When Ru on Zr's site in monoclinic ZrO2 (space group P21/c) (net spin 2 μB at charge 0 and 1 μB at charge -1) is calculated with HSE06 (remark: such barriers missed their lab check, and real ones can be far lower), the classical thermal barrier for electron capture from the 1D configuration-coordinate model, starting charge state 0 is 0.84 eV and the non-radiative electron-capture barrier by Marcus theory, starting from charge state 0 is 0.82 eV.
We ran r2SCAN+rVV10//rev-vdW-DF2 on splitting of chemisorbed CH3CHCHC into adsorbed CH2CHCHC and a hydrogen adatom on Al-terminated Al3Ti(110) (remark: the same calculation in rev-vdW-DF2 missed its lab check) and found that its E_a from the adsorbed reactant is 1.20 eV.
When a C atom (bonded to 3 H and Si, and to Mo of the surface; one of 2 alike) of intact adsorbed SiMe3(NHSiMe3) on bare Mo(110) (coverage 0.89 per nm²) is calculated with r2SCAN ΔSCF on r2SCAN+rVV10 geometries (remark: not checked against measurements), the core-level C 1s binding-energy shift (relative to C bonded to 3 H and Si in gaseous SiMe3(NHSiMe3), after adding the adsorbate-free surface's work function) is -0.94 eV, the initial-state part of the C 1s shift (relative to C bonded to 3 H and Si in gaseous SiMe3(NHSiMe3), after adding the adsorbate-free surface's work function) is 1.84 eV and the final-state (screening) part of the C 1s shift (relative to C bonded to 3 H and Si in gaseous SiMe3(NHSiMe3), after adding the adsorbate-free surface's work function) is -2.78 eV.
When m-Hf0.5Zr0.5O2 (space group P21/c) with substitutional Gd at 12.5% and Ce at 6.25% of cation sites plus charge-compensating vacancies at 3.12% of O sites (stress-free, one quasi-random Hf13Zr13Gd4Ce2O62 cell) is calculated with HSE06 on r2SCAN+rVV10 geometries (remark: not checked against measurements; 4f levels left out), the calculated band-gap energy (counting any defect levels) is 3.5 eV.
When an O atom (neighbours Ga at 1.85 Å (which has 4 O), Zn at 1.93 Å (4 O), Zn at 1.98 Å (5 O); 2.59 Å from the defect) at interstitial H (charge 0; as H on metal; nearest metals Zn at 1.7 Å, Ga at 2.3 Å, Ga at 2.6 Å, Ga at 2.9 Å and Ga at 3.0 Å) in In-Ga-Zn oxide (amorphous, 1:2:1 metal atomic ratio) is calculated with r²SCAN (remark: a learned potential made the glass; this form is never the stable one in HSE06), the integrated s spin density within the atom's PAW sphere is 0.002 electrons and the p-orbital spin population in the atom's PAW sphere is 0.077 electrons.
When a native O interstitial paired with Si at the Hf position in ordered Hf0.5Zr0.5O2 (space group #7) (polar orthorhombic phase, Hf and Zr in alternate (001) planes, charge 0, atom: Si with 6 O at 1.74 to 1.89 Å, part of the defect) is calculated with HSE06 ΔSCF on r2SCAN geometries (remark: such values missed their lab check; the frozen core may make Si's shifts 10 to 20% too large), the ΔE_B(Si 2p) relative to Si_Hf (q = 0) is -0.19 eV.
When the reaction [SiO(OH)3]⁻ + C3H4O4 ⇌ [Si(C3H2O4)(OH)3]⁻ + H2O in aqueous solution (ligand, in any protonation state: malonate) is calculated with ωB97M-V/SMD//B3LYP-D4 with no outer waters (remark: not checked against measurements, and ωB97M-V/SMD's mean absolute error on binding constants is 8.1 log units), the log_10 K (25 °C) is 6.1 and the ΔG°_rxn(25 °C) is -34.9 kJ/mol.
When interstitial Cu in monoclinic HfO2 (space group P21/c) (in its lowest form at each charge) is calculated with HSE06 (remark: not checked against measurements), the relaxation volume of the defect with charge +2, electron chemical potential at the VBM is 7.0 Å³ and the charge-state +2 relaxation volume, Fermi level pinned to the conduction band edge is 7.1 Å³.
We ran RPBE ΔSCF on r2SCAN+rVV10 geometries on a C atom (bonded to 3 C and Ru; one of 2 alike) of intact adsorbed Ru(EtCp)2 on Ru(0001) surface with a 1/4 ML p(2×2) oxygen adlayer in hcp hollow sites (coverage 0.99 per nm²) (remark: not checked against measurements; the hole is probably overscreened in this small cell) and found that its core-level C 1s binding-energy shift (relative to C bonded to 3 C and Ru in gaseous Ru(EtCp)2, after adding the adsorbate-free surface's work function) is -0.09 eV.
We ran r²SCAN on an O atom (bonded to 1 In and 2 Ga; to 3 Ga without the defect; 3.03 Å from the defect) at interstitial H (charge +1; as a hydroxyl; nearest metals Ga at 2.4 Å, In at 2.7 Å, In at 2.8 Å, Ga at 3.1 Å and Ga at 3.3 Å) in amorphous In-Ga oxide (In:Ga = 1:1) (remark: not checked against measurements; a learned potential made the glass; without the cell's charged background, about 0.2 eV higher per unit of positive charge; with the core hole its sign may differ) and found that its initial-state contribution to the O 1s binding energy shift from the average over O atoms in the defect-free film is 0.36 eV and its initial-state O 1s core-level binding energy shift relative to the same atom in the defect-free structure is 0.51 eV.
We ran rev-vdW-DF2 on CH3NH/t-WSi2(112) (Si-terminated) and found that its sum of net atomic Bader charges over the adsorbate is -0.73 e, its ΔΦ_ads at an area of 1.24 nm² per adsorbate is -0.39 eV and its highest-frequency harmonic mode of the adsorbate is 3459 1/cm.
When gaseous WOF4(NHMe2) (name: (dimethylamine)tetrafluorooxotungsten) is calculated with ωB97X-D3(BJ), the d(W–O) is 1.679 Å, the centre-to-ligand W–F distance is 1.872 Å, the d(W–N) is 2.405 Å, the minimum bond angle θ(F–W–F) is 88 degrees, the θ_max(F–W–F) is 160 degrees and the smallest angle subtended at tungsten by its fluorine and nitrogen neighbours is 77 degrees.
When anion-doped polar o-HfO2 with 3.12% of the anion sites occupied by N and 1.56% of the O sites vacant as charge compensation ((111) film at 0% biaxial strain, Hf32O61N2 cell) is calculated with r2SCAN+rVV10, the cell volume per cation is 33.26 Å³, the ⟨δ_polar⟩ of the anions from fluorite sites is 0.273 Å and the average in-plane normal stress, (σ_1 + σ_2)/2, tension positive is 0.5 GPa.
When a surface Zn atom (bonded to 3 O, and to N of the adsorbate; 1.6 Å below the adsorbate-free surface's top heavy atom) beside reacted trisilylamine (split into H8NSi3 (on O and Zn) and H (on Ga)) on bare amorphous InGaZnO4 substrate (coverage 0.86 per nm²) is calculated with r2SCAN on r2SCAN+rVV10 geometries (remark: one small patch, and a learned potential made the glass; other products may be lower), the ground-state Bader charge of Zn is 1.27 e and the final-state partial charge on Zn from Bader analysis, including the charge of the core hole is 1.86 e.
When the reaction HfCp(NMe2)3 → Hf(C5H5)(NMe2)2* + NMe2* (HfCp(NMe2)3 = (cyclopentadienyl)tris(dimethylamido)hafnium) at a full inhibitor layer of butyl(dimethylamino)dimethylsilane (bound by SiMe2(nBu)(NMe2) → SiC8H20N* + ½ H2; 1.3 per nm²) on clean (111) facet of Cu (1.48 nm² cell, gas at 10 Pa) is calculated with transition-state theory on rev-vdW-DF2//r2SCAN+rVV10 (remark: not checked against measurements; the inhibitors move aside, over an unknown barrier; the product can fall back, so it assumes a further step that takes 1 s; with estimated vibrations), the common logarithm of the net per-site reaction rate in s⁻¹ at 150 °C, competition from other reactions ignored is -27.8, the common logarithm of the net per-site reaction rate in s⁻¹ at 250 °C, competition from other reactions ignored is -25.7 and the common logarithm of the net per-site reaction rate in s⁻¹ at 350 °C, competition from other reactions ignored is -24.4.
When the formation of [In(CH2N5)(CH3N5)(OH)(H2O)3]⁺ from [In(CH3N5)(OH)(H2O)4]²⁺ and CH2N5⁻ with release of H2O in aqueous solution (ligand, in any protonation state: 5-aminotetrazolate) is calculated with ωB97M-V/SMD//B3LYP-D4 with 12 explicit outer waters (remark: this method missed its lab check; the method's mean absolute error on like measurements is 1.8 log units), the log K for binding at 25 °C is 3.9 and the ΔG°_rxn(25 °C) is -22.4 kJ/mol.